DFT results

Crystal	Symmetry	Case	Theory	Result
tetragonal Al<sub>2</sub>AsP	P-4m2, tetragonal	+1.5% shear strain between [100] and [001]	WC	calculated energy band gap 1.07 eV
perovskite-type NbO<sub>3</sub>Rb	Amm2, orthorhombic	+2.4% uniaxial strain along [001], other dimensions held	rev-vdW-DF2	energy relative to the unstrained structure 3.387 meV atom⁻¹; applied uniaxial stress (σ > 0 for tension) 3.062 GPa
tetragonal MgS<sub>2</sub>Zn	P4/mmm, tetragonal	-	r²SCAN	formation energy from the elements -1.17 eV per atom
monoclinic Co<sub>3</sub>PtSi<sub>8</sub>	C2/m, monoclinic	on the lattice of Co3NiSi8	LDA	average DOS within approximately ±0.4 eV of the Fermi level 0.254 states/eV per atom